At the r²SCAN0 level, Ba3OS2 (P-3m1) (P3m1 order with 33% unlike pairs) (remark: doubtful: it includes the strain energy of another functional's geometry) shows an energy relative to the P-3m1 ordering with 33% unlike pairs of 0.001 meV per atom.

At the CAM-B3LYP level, KFr2I3 (P-3m1) (P-3m1 chemical order, 17% hetero-pairs) (remark: doubtful: it includes the strain energy of another functional's geometry) shows an energy relative to the P-3m1 ordering with 33% unlike pairs of 0.106 meV per atom.

At the MACE-MPA-0 (machine-learned potential) level, Y2SrS3 (P-3m1) (P-3m1 chemical order, 17% hetero-pairs) shows an energy relative to the P-3m1 ordering with 33% unlike pairs of 9.664 meV per atom.

At the HSE06 level, Sn2BaTe3 (P-3m1) (P3m1 chemical order, 17% hetero-pairs) shows an energy relative to the P-3m1 ordering with 33% unlike pairs of -12.01 meV per atom.

According to SevenNet-0 (machine-learned potential), Al3SbAs2 (P-3m1) (P-3m1 order with 17% unlike pairs) has an energy relative to the P-3m1 ordering with 33% unlike pairs of 3.236 meV per atom.